Computed values

Within PBEsol, the (010) face of Sr2CN2Cl2 (No. 12) (10.6 Å slab) is found to have a conduction band minimum below the vacuum level of 1.48 eV.
The (110) face of AgSe (No. 216) (10.3 Å slab) was studied in PBEsol, where its mean nearest-neighbour distance equals 2.508 Å, its separation of the film's two opposite outermost atomic planes equals 8.675 Å and its min. internuclear distance equals 2.496 Å.
Experiment gives bulk GaAs0.2Sb0.8 (alloy, F-43m) a band gap of 0.68 eV (polycrystal, 300 K, optical). Within PBEsol, the (010) face of Ga5AsSb4 (No. 8) (4.3 Å slab) is found to have a calculated direct gap E_g,dir of 1.296 eV.
The point defect Cd_Al in Li3GaAl2O6 (No. 12) (1 out of 6) was studied in PBEsol, where its a equals 9.743 Å, its unit cell dimension b equals 2.890 Å, its cell length c equals 8.242 Å, its ⟨d⟩ from the doped site to its 6 NNs equals 2.164 Å and its ΔV/V (per-atom volumes) equals 4.407 %.
HgZn2S2Se (No. 44) was studied in HSE06@PBE, where its calculated E_g equals 1.56 eV.
The point defect Lu_Ca in Ca3NbO4 (No. 221) (1 out of 12) was studied in r²SCAN+SOC (remark: doubtful: it includes the strain energy of another functional's geometry), where its energy of substitution equals -0.30 eV.
Within r²SCAN+rVV10, Al4P2AsSb (Cm) is found to have a calculated direct gap E_g,dir of 1.138 eV.
Within r2SCAN, the neutral point defect S_Te in Mg4SSe2Te (No. 8) (32-atom cell, μ_i = μ_i(pure element)) is found to have an E_f of -1.18 eV.
Within PBEsol, the (100) face of SiGe (No. 40) (slab thickness 9.8 Å, H-passivated) is found to have an ionization potential of 4.47 eV.
The (010) surface of Fe2Co2PtNi (Amm2) (7.3 Å film) was studied in r2SCAN, where its magnetic moment equals 1.83 μ_B/atom.
Within WC, the (110) face of L21 VCo2Al (6.0 Å slab) (remark: doubtful: it includes the strain energy of another functional's geometry) is found to have a surface energy per unit area of 2.54 J m-2.
Within PBEsol, the (100) face of In2Ga3As5 (No. 5) (18.5 Å slab) is found to have a mean nearest-neighbour distance of 2.513 Å, a separation of the film's two opposite outermost atomic planes of 17.10 Å and a min. internuclear distance of 2.433 Å.
Within PBEsol+D3(BJ), the point defect S_Te (site 3 of 3) in BiSb3Se3Te3 (No. 8) (1 out of 9) (remark: doubtful: it includes the strain energy of another functional's geometry) is found to have an energy of substitution of -0.34 eV.
Within AM05, the neutral point defect Pb_Ti in tetragonal PbTiO3 (biaxial ε_∥ = +2% on (001), 40 atoms/cell) is found to have a calculated largest energy gap near the Fermi level of 1.809 eV and a calculated energy of the lowest unoccupied state relative to the highest occupied state of 1.809 eV.
A (010)-oriented film of Ca2PdCd (≈8-Å-thick layer with the outermost Ca substituted by Ba, indices in the ordered crystal's lattice basis) was studied in PBE, where its work function Φ equals 2.41 eV.
AlIn2GaO6 (No. 146) was studied in PBEsol, where its compression modulus equals 179 GPa.
Within r2SCAN, TiMo3C2N2 (No. 164) is found to have a density of states within about 0.2 eV of the Fermi energy of 0.311 states/eV per atom.
Within PBEsol, the neutral point defect N_i in β-Si3N4 (supercell of 28 atoms) is found to have a net spin magnetic moment per cell of 1 μB and a maximum atom-resolved spin moment of 0.198 μB.
Within PBE0@PBE, the (100) face of high-temperature tetragonal NbPO5 (16.1 Å slab) is found to have a calculated direct gap E_g,dir of 5.396 eV.
Experiment gives Mo3InSe3 (P63/m) a = 8.881 Å. Within PBEsol, Mo3InSe3 (No. 176) is found to have an a of 8.745 Å, a cell length c of 4.478 Å, a ρ_calc of 7.162 g/cm3, a mean nearest-neighbour distance of 2.692 Å and a min. internuclear distance of 2.589 Å.
The point defect Cd_Cu in stannite Cu2MnSnS4 (1 out of 8) was studied in PBEsol, where its density of states within about 0.4 eV of the Fermi energy equals 0.193 states/eV per atom, its spin polarisation near the Fermi level equals -20.73 %, its net spin magnetic moment per cell equals 18.93 μB and its maximum atom-resolved spin moment equals 3.742 μB.
SnSi (Pmma) was studied in PET-OMAD-S (machine-learned potential), where its cell volume per atom equals 26.6 Å³ per atom.
TaWMo2S8 (Cm) was studied in r²SCAN+D3(BJ), where its density of states within about 0.4 eV of the Fermi energy equals 0.243 states/eV per atom.
Within PBEsol, Ba3HfPb2O9 (No. 123) (remark: doubtful: the average over energy may be far from the value at the Fermi level itself, and can even change the other way) is found to have a density of states within about 0.4 eV of the Fermi energy of 0.277 states/eV per atom.